r2SCAN run on Nb2CN (space group #59), neutral C_N, periodic cell with 32 atoms finished: density of states within about 0.4 eV of the Fermi energy = 0.372 states/eV per atom
HSE06@PBE run on wurtzite MgO (10-10) surface (space group #186), film 5.7 angstroms in thickness finished: calculated bandgap = 4.5 eV [observed: bulk MgO (Fm-3m): band gap 7.7 eV (direct, optical)]
rSCAN run on alpha-PbO2-type GeO2 finished: calculated lowest direct bandgap = 2.043 eV [observed: GeO2 (rutile, P42/mnm): band gap 4.68 eV]
MACE-MPA-0 (machine-learned potential) run on Hf2WTiC4 (space group #12) finished: E_form = -0.8 eV atom⁻¹
PBE+D3(BJ) run on cubic GaP (110) surface, film 13.5 angstroms in thickness finished: electron affinity χ = 4.3 eV [observed: electron affinity 3.45 eV (single crystal, (110) face, cleaved surface, approximate preliminary value, photoemission)]
PBEsol run on VCoNiSi3 (space group R3m) finished: calculated lowest direct bandgap = 0.866 eV
PBEsol run on AgAlTe2 (11-20) surface (space group #156), film 8.8 angstroms in thickness finished: surface energy per unit area = 0.1 J/m²
LDA run on ZrTiSi2 (010) surface (space group #26), film 10.3 angstroms in thickness (remark: doubtful: it includes the strain energy of another functional's geometry) finished: surface energy per unit area = 2.7 J/m²
LDA run on MoN (space group #159), O_N (site 2 of 2), on 1 of 16 sublattice sites finished: substitutional energy = -1.2 eV
vdW-DF run on TaVO4 (100) surface (space group #65), film 6.6 angstroms in thickness finished: work function φ = 4.4 eV
r2SCAN run on CdMg4SeTe4 (space group #166), Sb_Mg (next to 6 Te), doped with 25% antimony finished: a-axis lattice constant = 4.190 angstrom, length of lattice vector c = 52.67 angstrom, ⟨d⟩ from the doped site to its 6 NNs = 3.107 angstrom, change in cell volume per atom = 4.537 %
PBEsol run on MgNiTe4 (001) surface (space group #14), film 13.4 angstroms in thickness finished: surface energy per unit area = 0.3 J/m²